Computed values

[DFT (PBE)] MnFeGe2 (P2_1, No. 4), (001) slab, 9.4-Å-thick slab: net spin moment = 1.07 μB per atom
[DFT (PBE)] Heusler Co2MnSi (Fm-3m), (110) surface, 7.9 Å film: net spin moment = 1.12 μB per atom